According to PBE, Mn incorporated on the Cu sublattice (site 1 of 2) in ordered CuIn0.5Ga0.5S2 [I-4, tetragonal] (substitution level 1/8) has a substitution energy of 0.64 eV.
At the rev-vdW-DF2 level, S incorporated on the Se sublattice (3-fold site) in laitakarite (Bi4Se3) (substitution level 1/12) shows a substitution energy of -0.05 eV.